Calculated properties

Formula & Space group & System & Method & Remark & Result \\
\hline
Sr2Mn2O5 & Pbam & Pb substituting for Mn, 1 in 8 & DFT-PBEsol & not the ground state & density of states within about 0.4 eV of the Fermi level 0.106 states/eV per atom; spin polarisation near the Fermi level 90.91 %; net spin moment of the cell 27 μB; largest spin moment on one atom 3.175 μB \\
ZrTa8Nb2 & C2/m & - & r2SCAN+D3(BJ)+SOC & - & density of states within about 0.4 eV of the Fermi level 1.356 states/eV per atom \\
PtNi5Se8 & I-4m2 & neutral Se interstitial, 28-atom cell & DFT-PBEsol & - & density of states within about 0.4 eV of the Fermi level 0.627 states/eV per atom \\
cubic Bi$_3$Ga & Pm$\bar{3}$m & - & AM05 & - & density of states within about 0.4 eV of the Fermi level 0.521 states/eV per atom \\